First-principles data

monoclinic HfO2, V(O)-Ba(Hf), q = -1, S = 1/2, 3-fold coordinated O site with a mean Hf–O distance of 2.08 Å, approximate C1 symmetry
functional: DD-PBE0 on HSE06 geometries
total barium spin population: 0.17 electrons
total hafnium spin population: 0.53 electrons
total oxygen spin population: 0.30 electrons